optB88-vdW//rev-vdW-DF2 predicts that CH3CCCCH2 adsorbed on Co/Si-terminated CoSi2(110) (remark: the same calculation in rev-vdW-DF2 missed its lab check) has a formation energy (reference species: CH4(g), H2(g)) of 5.15 eV.